{"formula": "orthorhombic InGd3O6", "sg": "Cmc21, no. 36", "case": "Sn(In) center, 1 out of 4", "xc": "DFT (r2SCAN)", "largest atomic spin magnetic moment [Bohr magnetons]": 6.934}
{"formula": "cubic SnZnRhRu", "sg": "F-43m, no. 216", "case": "neutral V(Sn) center, supercell size: 32 atoms", "xc": "BEEF-vdW", "mean density of states in a window of roughly ±0.4 eV centred on EF [states/eV per atom]": 0.749}
{"formula": "tetragonal Cu2YSi2(100) surface", "sg": "I4/mmm, no. 139", "case": "7.9-Å-thick slab", "xc": "DFT (LDA)", "E_vac − EF [eV]": 4.37}
{"formula": "Ru3Co6Cu5", "sg": "P3m1", "case": "Ag substituting for Ru (site 2 of 3), 11.1% Ag", "xc": "DFT (PBEsol)", "a [Å]": 2.558, "cell parameter along the c axis [Å]": 28.60, "average of the 12 shortest interatomic distances from the doping site [Å]": 2.608, "atomic volume change ΔΩ/Ω0 [%]": 0.502}
{"formula": "cubic Sn4Cu3CaO12", "sg": "Im-3, no. 204", "case": "neutral V(Sn) center, supercell size: 40 atoms", "xc": "DFT (r2SCAN)", "calculated largest energy gap near the Fermi level [eV]": 0.880, "calculated energy gap between occupied and unoccupied states [eV]": 0.000}
{"formula": "Pd2S3", "sg": "Pmmn", "case": "sheet, 2 layers", "xc": "MS-B86bl", "electron affinity (EA) [eV]": 4.33}
{"formula": "tetragonal Cu2Ni3Co", "sg": "P4mm, no. 99", "xc": "EAM (force field)", "volume [Å³/atom]": 11.2}
{"formula": "monoclinic Cd2CaCs2S4", "sg": "C2/m, no. 12", "case": "neutral Cu(i) center, supercell size: 36 atoms", "xc": "hybrid DFT (HSE06)", "calculated largest energy gap near the Fermi level [eV]": 2.244, "calculated energy gap between occupied and unoccupied states [eV]": 0.000}